DFT results

| formula | symmetry | case | theory | remark | result |
|---|---|---|---|---|---|
| Ca3MgO4 | Cmmm | lithium substitutional on calcium (Li_Ca), 2a (0, 0, 0) | r²SCAN with HSE06 band edges | - | E(0/-) - E_VBM 0.78 eV; E_CBM - E(0/-) 4.84 eV |
| Ta9VO25 | I-4 | vanadium monovacancy (v_V) | r²SCAN with HSE06 band edges | further charges may be stable | E(3+/2+) - E_VBM 1.36 eV; E_CBM - E(3+/2+) 2.68 eV; E(2+/-) - E_VBM 2.10 eV; E_CBM - E(2+/-) 1.95 eV; E(-/5-) - E_VBM 2.41 eV; E_CBM - E(-/5-) 1.64 eV |